First-principles data

* NbSnS4 (P-3m1, #164): rev-vdW-DF2 volume per atom 21.0 Å³ per atom